α-cristobalite SiO2(101) with 4.9 single silanols per nm², band of the antisymmetric C-H stretch of CH3 bonded to N (the lower in wavenumber of 2 such; 4 modes per cell) at the reacting site after the step O-SiMe3* + SiH(NMe2)3 → O-SiH(NMe2)2* + SiMe3(NMe2) (earlier: SiMe3(NMe2) binds at O-H and loses NMe2 as HNMe2), 1.6 nm² cell by DFT-PBEsol (remark: not checked against measurements; the product may have lower forms; rough, from few k-points) → in-plane infrared intensity Ix + Iy per cell 81 km/mol